DFT results

Formula & Symmetry & Functional & Remark & Result \\
\hline
cubic BaOsO$_{3}$ & - & r²SCAN & - & V$_{zz}$ at the Ba nucleus -1.05 ×10²¹ V/m²; quadrupole asymmetry parameter for barium 0.00; Ba NQCC (absolute value) 6.01 MHz; highest pure quadrupole resonance frequency of barium 3.00 MHz; V$_{zz}$ at the O nucleus 12.0 ×10²¹ V/m²; quadrupole asymmetry parameter for oxygen 0.03 \\
NiCuAu$_{6}$ & No. 139 & r²SCAN & - & plasma energy 6.52 eV; RMS Fermi velocity 7.97 ×10⁵ m/s; product of resistivity and mean free path 9.61 ×10⁻¹⁶ Ω m²; minimum plasma frequency 6.15 eV; max. plasma freq. 6.70 eV; resistivity scaling figure of merit ρλ for the best axis 9.40 ×10⁻¹⁶ Ω m² \\
La4CoAu & C2/c & r²SCAN & elastically unstable & elastic constant C$_{46}$ 6.9 GPa \\
MgRh$_{3}$Sn$_{2}$ & No. 65 & r²SCAN & - & shortest Rh–Sn distance 2.70 Å; shortest Mg–Rh distance 2.76 Å \\
Ba$_{2}$AuAl & No. 160 & r2SCAN+rVV10 & - & elastic constant C$_{11}$ 39.1 GPa; elastic constant C$_{12}$ 13.8 GPa; elastic constant C$_{13}$ 3.8 GPa; elastic constant C$_{33}$ 19.3 GPa; elastic constant C$_{44}$ 0.6 GPa; elastic constant C$_{14}$ 1.1 GPa \\
C$_{14}$H$_{17}$ClN$_{2}$O$_{3}$ & No. 2 & r2SCAN+rVV10 & - & shortest H–N distance 1.03 Å; shortest C–H distance 1.08 Å; shortest C–O distance 1.22 Å; N–N nearest-neighbor distance 1.29 Å; shortest C–N distance 1.33 Å; C–C nearest-neighbor distance 1.39 Å \\
Mg$_{2}$WMoN$_{4}$ & No. 187 & r²SCAN & - & electron DOS effective mass 2.3 m_0; effective density of states for electrons at T = 300 K 8.5e+19 cm⁻³; energy separation to the next conduction band 0.63 eV; hole eff. mass 0.42 m_0; density of states effective mass of holes 0.48 m_0; effective density of states in the valence band at 300 K 8.3e+18 cm⁻³ \\
terbium(III) telluride (Tb$_{2}$Te$_{3}$) & No. 70 & r2SCAN+rVV10 shifted to the HSE06 gap & - & refractive index for 589 nm light polarised parallel to the a-axis 3.99; n (E ∥ b, λ = 589 nm) 3.85; index of refraction along c at a wavelength of 589 nm 3.88 \\
Ag$_{4}$Zn$_{5}$Al$_{2}$ & No. 10 & r²SCAN & - & intensity reflection coefficient at 450 nm 73 %; intensity reflection coefficient at 550 nm 75 %; intensity reflection coefficient at 633 nm 75 %; intensity reflection coefficient at 650 nm 75 % \\
Y$_{3}$BiO$_{6}$ & No. 36 & r2SCAN with spin–orbit coupling & - & VB spin splitting 11 meV; coefficient α of the SOC-induced valence-band spin splitting 0.13 eV Å; energy separation of the spin-split conduction bands 68 meV; conduction-band spin-splitting coefficient α 0.59 eV Å \\
Ba$_{8}$Au$_{3}$N & No. 21 & r²SCAN & - & bulk resistivity times mean free path along the axis where the product is largest 108 ×10⁻¹⁶ Ω m² \\
Sr$_{5}$GaGe$_{2}$ & No. 140 & r²SCAN & - & largest magnetic moment from the spin density integrated over an atomic sphere 0.46 μB \\
Cu$_{8}$Si & No. 139 & r²SCAN & - & density of states at the Fermi level 0.28 per eV per atom \\
Ta$_{3}$GeB$_{2}$ & No. 194 & r²SCAN & - & average QTAIM atomic volume of Ta 13.1 Å^3; average QTAIM atomic volume of Ge 19.4 Å^3; average QTAIM atomic volume of B 12.0 Å^3 \\
NaBaSbSe3 & P21/c & r2SCAN+rVV10 & - & 5p orbital population per Ba atom (occupied states) 6.0; Ba 5p-band center vs. VBM (occupied states) -12.17 eV; 5s orbital population per Sb atom (occupied states) 1.8; Sb 5s-band center vs. VBM (occupied states) -8.51 eV; 5p orbital population per Sb atom (occupied states) 2.7; 4p orbital population per Se atom (occupied states) 4.9 \\
La$_{10}$Sn$_{4}$O$_{3}$ & No. 139 & r²SCAN & - & La 5d partial density of states at the Fermi level per eV per La atom 1.12; La 4f partial density of states at the Fermi level per eV per La atom 0.17; Sn 5s partial density of states at the Fermi level per eV per Sn atom 0.010; Sn 5p partial density of states at the Fermi level per eV per Sn atom 0.26; O 2p partial density of states at the Fermi level per eV per O atom 0.064 \\